DFT results

formula, method, remark, result
Ir3Sb/a-ZrO2 interface, DFT-r2SCAN, a learned potential made the glass, work function of the separated electrode 4.482 eV; work of adhesion W_ad for rigid separation 0.203 J/m^2
rhombohedral RbIO3 (11-20) on a tetragonal CdSnAs2 (101) substrate, r2SCAN+rVV10, -, separation work 0.35 J/m^2; shortest distance across the interface 2.33 Å; interfacial dipole -0.52 eV
Si (100) covered by Sc3Si5, r2SCAN with HSE06 band edges, this method failed its lab check, Schottky barrier Φ_n 0.04 eV; Schottky barrier Φ_p 1.08 eV
"In0.25Al0.1875Ga0.5625As/In0.375Al0.625As0.75Sb0.25 interface, strained to AlP0.5Sb0.5 (001)", HSE06 + SOC, -, conduction band offset E_c(In0.375Al0.625As0.75Sb0.25) − E_c(In0.25Al0.1875Ga0.5625As) 0.432 eV; valence band offset E_v(In0.25Al0.1875Ga0.5625As) − E_v(In0.375Al0.625As0.75Sb0.25) -0.185 eV; calculated band gap E_g of In0.25Al0.1875Ga0.5625As 1.082 eV; calculated band gap E_g of In0.375Al0.625As0.75Sb0.25 1.329 eV
"Si (100) covered by Ir2Si, with interfacial Sb", DFT-r2SCAN, -, interface energy per unit area 0.07 J/m^2
hexagonal C (0001) on a hexagonal La (0001) substrate, r2SCAN+rVV10, -, separation work 1.25 J/m^2; shortest distance across the interface 2.71 Å; work function difference (C minus La) 0.95 eV
Cu (111)/C49-structured TiSi2 (010) interface, r2SCAN+rVV10, this method failed its lab check, ideal work of separation (W_sep) 3.03 J/m^2; work of adhesion (capped at twice the metal surface energy) 3.03 J/m^2; contact angle θ 51 deg
Fm-3m Ag(110) on P-4m2 AlGaAs2(100) [zincblende (110)], r2SCAN+rVV10 with HSE06 band edges, this method failed a lab check: a barrier's change between two metals on one substrate, Schottky barrier Φ_n 1.03 eV; Schottky barrier Φ_p 0.72 eV
Ca (001)/baddeleyite-structured HfO2 (001) interface, r2SCAN+rVV10, this method failed its lab check, ideal work of separation (W_sep) 1.47 J/m^2; work of adhesion (capped at twice the metal surface energy) 1.10 J/m^2; contact angle θ 0 deg
a-Sc0.8Y0.2O1.5–SiGe3 interface, r2SCAN with hybrid band edges, a learned potential made the glass; this method failed its lab check, conduction-band offset ΔE_c (barrier for electrons) 2.352 eV; valence-band offset ΔE_v (barrier for holes) 2.785 eV
a-Sc0.9Hf0.1O0.94N0.4–GaN interface, dielectric-dependent PBE0, a learned potential made the glass, calculated E_g (insulator) 4.090 eV
I4/mmm XeF2(110) on I4/mmm Ba2HfS4(001), r2SCAN+rVV10 with HSE06 band edges, -, valence band offset E_v(XeF2) − E_v(Ba2HfS4) -1.83 eV; conduction band offset E_c(XeF2) − E_c(Ba2HfS4) 0.43 eV
B27-TiB (001) on a rock-salt MgO (100) substrate, r2SCAN+rVV10, -, shortest distance across the interface 2.04 Å; interfacial dipole 1.39 eV
a-Hf0.9Y0.1O1.19N0.51–4H-SiC interface, dielectric-dependent PBE0, a learned potential made the glass, calculated E_g (insulator) 4.319 eV
CuPd (110)/Ta-terminated ε-TaN-structured TaN (0001) interface, r2SCAN+rVV10, -, ideal work of separation (W_sep) 5.13 J/m^2; work of adhesion (capped at twice the metal surface energy) 3.90 J/m^2; contact angle θ 0 deg; vertical distance across the interface 1.95 Å
InGaP2 (001) covered by Ti5Ge3, DFT-r2SCAN, -, interface energy per unit area -0.14 J/m^2